DFT results

CCSD(T)//ωB97X-D3(BJ) gives the formation of AlCl2 and CH3Cl from AlCl3 and CH3 via gas-phase abstraction (remark: the same calculation in ωB97M-V missed its lab check on activation energies; the saddle lies below the separated products) an enthalpic barrier at 298 K from infinitely separated reactants along the doublet reaction path of 136.2 kJ mol⁻¹. LDA predicts that polar orthorhombic (Pca21) ZrO2 with Ca on 3.12% of the cation sites and compensating vacancies on 1.56% of the O sites ((001) film at -1% biaxial strain, one quasi-random Zr31CaO63 cell, single domain, axis 1 the long one and 3 along the polarization as counted from fluorite) (remark: not checked against measurements) has a stiffness tensor element c11 of 410 GPa, a stiffness tensor element c22 of 384 GPa, a stiffness tensor element c33 of 389 GPa, a stiffness tensor element c23 of 141 GPa, a stiffness tensor element c13 of 143 GPa and a stiffness tensor element c12 of 187 GPa. HSE06 on r²SCAN+rVV10 geometries gives rutile TiO2 with 2 Al for Ti and 1 O vacancy in 16 formula units (lowest arrangement found, (110) film at +2% biaxial strain, space group Cm) (remark: not checked against measurements; the rutile cell can't hold a distortion that may lower it; for one orientation of the dopants) a theoretical electronic band gap of 3.51 eV. TASK on r²SCAN geometries predicts that Si3Ge (P-4m2) with Al on 1.04% of the Si sites (3.8×10²⁰ cm⁻³) (ordered alloy, periodic array of neutral dopants, site beside 2 Si and 2 Ge, at the undoped r2SCAN lattice, site symmetry mm2, no spin-orbit coupling) (remark: not checked against measurements; another form is close in energy, and other methods may prefer it) has an Ω_cell × rms hole–dopant matrix element Mkk′ for k and k′ 0.49 Å⁻¹ apart at 0.25 eV from the band edge of 52 eV Å³. PBEsol on r²SCAN+rVV10 geometries gives a short-circuited W(110)/Hf0.5Zr0.5O2(001)/W(110) capacitor with a polar Pca2_1 film (8 cation planes thick, ordered alloy, bcc W strained to fit the film, abrupt single-domain model, polarization counted from cubic fluorite, with Ta in place of all the outermost cations and 1/2 O added for each outermost cation at its top interface, at the bottom electrode) (remark: the same calculation in r2SCAN+rVV10 missed its lab check; includes any change in the interface's bonding) a switching-induced shift of the electron injection barrier (P away from minus toward the electrode) of -0.39 eV. rev-vdW-DF2 with HSE06 band edges predicts that Si incorporated on the O sublattice in A-lanthanum oxide (on the 2d site with 4 La + 3 O neighbours at a mean 2.60 Å, with the pure elements as reservoirs) (remark: an unsure finite-size correction; not checked against measurements) has a formation energy for EF in the middle of the band gap of 5.41 eV and a q minimizing the formation energy E_f(q) at EF = Eg/2 above the VBM of 6 e. ωB97M-V/SMD//B3LYP-D4 gives the aqueous etch step in which H2O, aided by the F⁻ ion, breaks the Si-O bond of the SiO2 model cluster Si(OSiH3)2F-OSiH3 (with 3 extra explicit water molecules and 1 M etchant, via an associative route) (remark: this method missed its lab check) an electronic energy change on forming the reactant complex from the isolated reactants of -51.9 kJ mol⁻¹, a TS1 electronic energy relative to the free reactants (Si-O bond forms) of -28.5 kJ mol⁻¹, an electronic energy ΔE of the first intermediate (an adduct) with the separated reactants as zero of -42.8 kJ mol⁻¹, a second-step (2 H transfers) transition-state electronic energy relative to the reactants at infinite separation of -22.7 kJ mol⁻¹, an electronic energy of the second reaction intermediate (adduct) measured from the reactants at infinite separation of -47.3 kJ mol⁻¹ and a TS3 electronic energy referenced to the free reactants (Si-O bond-breaking and H-transfer step) of -25.7 kJ mol⁻¹. scalar-relativistic PBE0 predicts that an isolated system of one neutral neon atom and one neutral cesium atom (b = 0 trajectory on the lowest electronic state found, as a function of relative translational energy) (remark: not checked against measurements) has a minimum approach distance at an energy of 1 eV of 2.283 Å, a minimum approach distance at an energy of 3 eV of 1.979 Å, a minimum approach distance at an energy of 10 eV of 1.629 Å, a minimum approach distance at an energy of 30 eV of 1.296 Å, a minimum approach distance at an energy of 100 eV of 0.988 Å and a minimum approach distance at an energy of 300 eV of 0.754 Å. r²SCAN+rVV10 on rescaled rev-vdW-DF2 geometries predicts that Si/Ti-terminated TiSi(210) with one outermost Si atom replaced by F (axes b < c < a, F relaxes off the site) (remark: the same calculation in rev-vdW-DF2 missed its lab check on pure metals) has a F-for-Si substitutional energy with μ(F) = E(HF, gas) − ½E(H2, gas) and μ(Si) = E(solid Si) per atom of -0.23 eV and an energy of the impurity at this site relative to the same kind of site 5.0 Å deep (negative means more stable here) of -1.61 eV. harmonic transition-state theory on RPBE//rev-vdW-DF2 gives O3* → O2* + O* on Ru(0001) precovered with 9.8 O/nm² (cell cross-section 1.02 nm^2) (remark: no saddle was found on the path) a lg(k_rev/s⁻¹) at 300 °C, site-normalised, unit coverages of -4.0 and a log₁₀ of the reaction probability per gas-surface collision at 300 °C, without blocking by the layer of 0.0. PBE0-D3(BJ)//ωB97X-D3(BJ) predicts that the gas-phase ion-pair formation e⁻ + HfOF → HfO⁺ + F⁻ + e⁻ (remark: not checked against measurements) has a thermochemical reaction threshold ΔE(0 K) of 10.40 eV. scalar-relativistic LDA gives an isolated system of one neutral zinc atom and one neutral arsenic atom (pair energy minus the sum of the isolated-atom energies, lowest state found) (remark: not checked against measurements) an interatomic potential at 0.6 Å of 861.5 eV, an interatomic potential at 0.7 Å of 502.9 eV, an interatomic potential at 0.8 Å of 292.6 eV, an interatomic potential at 0.9 Å of 168.7 eV, an interatomic potential at 1 Å of 100.5 eV and an interatomic potential at 1.1 Å of 61.75 eV. ωB97M-V//r²SCAN+rVV10 predicts that the reaction O-H* + Hf(OiPr)4 → O-Hf(OiPr)3* + iPrOH (Hf(OiPr)4 = tetraisopropoxohafnium) at a full inhibitor layer of bis(dimethylamino)dimethylsilane (bound by SiMe2(NMe2)2 + H* → SiC4H12N* + C2H7N; 2.1 per nm²) on a-SiO2 with a surface OH coverage of 4.1 per nm² (simulation cell cross-section 1.45 nm²) (remark: not checked against measurements; one patch of a glass that a learned potential made; the slab has a lower form) has an energy change of reaction from isolated reactants to adsorbed products of -1.28 eV. optB88-vdW//r²SCAN+rVV10 gives the reaction Si-H* + Hf(NMe2)4 → Si-NMe2* + HfH(NMe2)3 (Hf(NMe2)4 = tetrakis(dimethylamido)hafnium) on fully H-covered 4H-SiC(0001) with one adatom on each top Si site (simulation cell cross-section 0.98 nm²) (remark: r2SCAN+rVV10 missed its lab check on barriers; on the hexagonally stacked one of this polytype's two terraces) a reaction barrier from the adsorbed state of 2.10 eV and a ΔE‡ relative to the separated reactants of 1.27 eV. a collision-limit estimate on r²SCAN-D4//PBE0-D3(BJ) with Lindemann falloff gives the gas-phase reaction CH3NCNCH3 → CH3NC + CH3N (remark: not checked against measurements; the products need a change of spin) a lg(k_upper / s⁻¹) at 300 °C, 100 Pa of N2 of -12.6. r2SCAN predicts that B1 scandium monosulfide has a lattice parameter a of 5.209 Å. Experimentally, it has a = 5.192 Å (NaCl type). HSE06 on r²SCAN geometries gives an In atom (bonded to 5 O at 2.06 to 2.40 Å) in low-density a-InGaZnO4 model with ρ = 4.75 g·cm⁻³ (pristine, quenched model 5) (remark: such values missed their lab check, which had only other elements; a learned potential made the glass) a nuclear quadrupole interaction constant C_Q(¹¹⁵In) of 174 MHz. r²SCAN+rVV10 gives the reaction O-H* + MoOF4 → O-MoOF3* + HF on disordered RuO2 layer on Ru(0001), with 3.8 OH per nm² (a model of ruthenium's native oxide) (1.57 nm² cell) (remark: this method missed its lab check on barriers; one patch of a glass that a learned potential made) a ΔE‡ relative to the separated reactants of -1.09 eV. LDA gives TiO2 anatase (coherently strained (101) film, biaxial ε∥ = +2%, C2/m symmetry) (remark: not checked against measurements) a strain energy referenced to the fully relaxed, stress-free cell of 24.9 meV per formula unit and a mean in-plane stress (positive for tension) of 5.8 GPa. PBEsol (partly with r²SCAN force constants) + T-matrix and Boltzmann transport predicts that H on O's site in alpha-Ga2O3 [R-3c] (charge +1, no free-carrier scattering, 1e20 defects/cm³, averaged over directions) (remark: the same calculation in r2SCAN missed its lab check on dopants that give free carriers; the defect's scattering is probably a little low) has a decrease in the lattice contribution to the thermal conductivity at room temperature of 6.5 % and a 1/κ_defective − 1/κ_pristine at room temperature of 4.6 m K/kW. B3LYP-D4/C-PCM gives the first transition state in the aqueous cleavage of the In-O bond of In(OH)2(H2O)-OSn(OH)3 (a cluster model of an oxide of In, Ga, Zn or Sn, such as IGZO or ITO) by oxalic acid (3 further explicit waters, etchant at 1 mol/L, a path on which the metal first binds the new group; at this point: In-O forms) an In-O bond distance (bond to the leaving group) of 2.175 Å, an imaginary-mode frequency νi (magnitude) of 91 cm^-1, a d(In–O) of the forming bond of 2.836 Å and an angle between the forming bond and the leaving-group bond of 117 degrees. B3LYP-D4/C-PCM predicts that the second transition state in the aqueous cleavage of the Si-O bond of Si(CH3)2(CH2OC(O)(C(CH3)(=CH2)))-OCH3 by OH⁻ (3 further explicit waters, etchant at 1 mol/L, associative path; at this point: Si-O breaks) has a Si-O bond distance (bond to the leaving group) of 2.459 Å and an imaginary-mode frequency νi (magnitude) of 79 cm^-1. PBE0-D3(BJ)//ωB97X-D3(BJ) gives the gas-phase ion-pair formation e⁻ + Ta(tBu)Cl4 → Ta(tBu)Cl3⁺ (rearranged) + Cl⁻ + e⁻ (remark: not checked against measurements) a thermochemical reaction threshold ΔE(0 K) of 6.57 eV. RPBE//r²SCAN+rVV10 predicts that the reaction Cu* + 2 Cl* + 2 HBr(g) → Cu vacancy + CuBr2(g) + 2 HCl(g) at a top Cu atom (originally bonded to 4 Cl) on CuCl2(001) (1.67 nm^2 surface supercell) (remark: r2SCAN+rVV10 missed its lab check on which materials etch; a lower magnetic state may exist; its electronic state is in doubt) has a net reaction energy per atom removed of 0.80 eV. RPBE + harmonic transition-state theory on rescaled r²SCAN geometries and vibrations gives Br hopping between interstitial positions in CuAl2 (copper dialuminide) [I4/mcm, tetragonal] (slowest diffusion direction, parallel to the (001) plane) (remark: not checked against measurements; the small cell strains the interstitial, raising its energy; the small cell strains the saddle, raising its energy; the whole cell distorts at a saddle, so it may depend much on the cell's size; one saddle of the network is mostly a move of host atoms, with an assumed prefactor; one hop wasn't confirmed by a DFT saddle, so a barrier may be higher; most of the impurity would be trapped at vacancies, so a measured diffusivity would be lower) a log10 of the diffusion coefficient in m²/s at 100 °C of -26.9, a log10 of the diffusion coefficient in m²/s at 400 °C of -17.5, a log10 of the diffusion coefficient in m²/s at 800 °C of -13.1, an apparent activation energy of the diffusion coefficient at 400 °C of 1.56 eV and a log₁₀[D₀/(m² s⁻¹)] at 400 °C of -5.8. optB88-vdW//r²SCAN+rVV10 gives pivalic acid adsorbed on a-Si3N4 surface bearing 4.3 NH2 groups and 4.3 NH groups per nm² (simulation cell cross-section 1.16 nm²) (remark: not checked against measurements; one patch of a glass that a learned potential made; the slab has a lower form) an energy of molecular adsorption, with negative values meaning bound of -1.14 eV. DD-r²SCAN + one-dimensional multiphonon theory with HSE06 coupling gives a vacancy of Hf in HfSiO4 [I41/amd] (net spin 1 μB at charge -3 and 0 μB at charge -4) (remark: one charge is never the lowest (negative U); the carrier changes its orbital on the way; from an extrapolated curve; other routes probably dominate; near or past the s-wave limit, so it only shows fast capture; such values missed their lab check badly, and real capture can be far faster) a direct NMP hole capture cross section, 300 K, charge state -4 of 1.7e-15 cm². harmonic transition-state theory on optB88-vdW//rev-vdW-DF2 gives *SiCl2CH3 → *CH3 + *SiCl2 on the Si-terminated (111) facet of C54-TiSi2 (remark: the same calculation in rev-vdW-DF2 missed its lab check on barriers) a log10 of the forward rate constant in s⁻¹ at 200 °C of 2.9, a log10 of the forward rate constant in s⁻¹ at 300 °C of 4.6, a log10 of the forward rate constant in s⁻¹ at 400 °C of 5.8 and a lg(k_rev/s⁻¹) at 300 °C, site-normalised, unit coverages of 7.9. ωB97M-V//ωB97X-D3(BJ) predicts that the neutral loss of BBrI from rearranged gaseous BBrI2⁺ yielding I⁺ (remark: not checked against measurements) has a ΔE_diss(0 K) of 4.36 eV. TASK predicts that N_O with added H near the a-Al2O3/a-InGaZnO4 interface (2.7 Å into the a-InGaZnO4 from interface 2) (remark: one site in one model; a metastable level in HSE06; includes a wider rearrangement of the stack; an unsure charge correction; its depth differs with its charge; the same calculation in HSE06 missed its lab check) has a defect level (+3/+2) above EV of a-InGaZnO4 of 1.28 eV. transition-state theory on rev-vdW-DF2//r²SCAN+rVV10 gives MoCl5 adsorbed on a full inhibitor layer of ethanol (bound by EtOH → C2H5O* + ½ H2; 6.7 per nm²), less one molecule per cell, on bare TiN(100) (1.78 nm² cell) (remark: not checked against measurements; with estimated vibrations) an Arrhenius E_des for intact molecular desorption at 400 °C of 1.93 eV, a log10 of the rate constant for non-dissociative desorption in s⁻¹ at 250 °C of 0.6, a log10 of the rate constant for non-dissociative desorption in s⁻¹ at 400 °C of 4.8 and a log10 of the rate constant for non-dissociative desorption in s⁻¹ at 550 °C of 7.4. HSE06 on r²SCAN geometries gives a Ga atom (bonded to 5 O; to 4 O without the defect; 3.63 Å from the defect) at an O vacancy holding one H (charge -1; as H on metal; the missing O was bonded to 2 In and 1 Ga; nearest metals Ga at 1.9 Å, In at 2.2 Å, In at 2.5 Å, In at 3.5 Å and In at 3.7 Å) in amorphous InGaZnO_x (In/Ga/Zn molar ratio 3/1/1) (remark: such values missed their lab check; a learned potential made the glass; it may ionize in a larger cell; metals trap two of the electrons, and in HSE06 such forms are almost never as stable as charge +1) a gallium-71 quadrupolar coupling C_Q of -10.7 MHz.